Calculated properties

Zr3Cu3AuPb2 (P-62m) | PBEsol (remark: doubtful: the cell and its end members may not have kept one structure) | energy of mixing ΔE_mix (reference states: Zr3Cu4Pb2 and Zr3Au4Pb2, both in space group P-62m): -36.63 meV atom⁻¹